DFT results

Formula	Space group	Functional	Remark	Mixing energy relative to ZrGeSi and HfGeSi in the F222 structure [meV atom⁻¹]
ordered Hf0.5Zr0.5GeSi	F222, No. 22	PW91	doubtful: it includes the strain energy of another functional's geometry	-0.622